Computed values

Compound & Symmetry & Theory & Result \\
\hline
RbTaS2 & P63/mmc, No. 194 & r2SCAN & shear modulus 51 GPa; Young's modulus 127 GPa \\
AgBiTi2O6 & R3, No. 146 & HSE06 & calculated least direct gap 3.79 eV \\